Formula & Symmetry & System & Functional & Remark & Result \\
\hline
Ba2TiSnO6 & Amm2 & - & PBE & - & m$_{e}$* 0.43 m0 \\
SnSi2CGe2 & Imm2 & +2% biaxial strain in the (001) plane & PBEsol+D3 & doubtful: the k-mesh, or the interpolation on it, may be too coarse & N(E) within ~0.2 eV of E$_{F}$ 0.217 states/eV per atom \\
rhombohedral Ag3 Co1 F6 & R$\bar{3}$, rhombohedral & - & PBE+U & - & net spin moment 0.40 μ_B/atom \\
trigonal Ge5 Si1 & P3m1, trigonal & under 0.5 GPa pressure & PBE0 & - & calculated electronic band gap 1.67 eV \\
tetragonal ordered Hf$_{0.5}$Zr$_{0.5}$O$_{2}$ & P$\bar{4}$m2, tetragonal & +1.5% biaxial strain parallel to (001) & PBEsol & - & average volume per atom 11.2 A^3/atom \\
SnGeSi & Cm & +2.4% biaxial strain in the (100) plane & GFN1-xTB (tight binding) & - & average volume per atom 26.2 A^3/atom \\
orthorhombic Al1 Lu1 O3 & Imma, orthorhombic & shear strain of +1.5% between the [100] and [010] directions & r2SCAN & - & calculated electronic band gap 5.19 eV \\
monoclinic Ge1 Ni2 Pt1 Si4 & Pm, monoclinic & in the unit cell of PtPdNi$_{2}$Si$_{4}$ & PBEsol & - & N(E) within ~0.2 eV of E$_{F}$ 0.443 states/eV per atom \\
tetragonal Hf2 O6 Pb1 Sr1 & P4/mmm, tetragonal & - & PBEsol & - & m$_{e}$* 0.63 m0 \\
monoclinic Hg1 Se1 Te7 Zn7 & Pm, monoclinic & +2% [001] uniaxial strain, lateral dimensions fixed & Stillinger-Weber (force field) & - & ΔE vs. the undeformed cell 3.241 meV per atom; uniaxial tensile stress (negative in compression) 1.831 GPa \\
rhombohedral ordered Hg$_{0.5}$Zn$_{0.5}$Se & R3m, rhombohedral & +2% biaxial strain parallel to (0001) & PBEsol+D3(BJ) & without LO-TO splitting & highest phonon wavenumber at q = 0 (without LO–TO splitting) 229 1/cm \\
trigonal Mg2 P2 Sr1 & P$\bar{3}$m1, trigonal & in the unit cell of SrMg$_{2}$As$_{2}$ & PBEsol+D3(BJ) & - & calculated electronic band gap 1.43 eV \\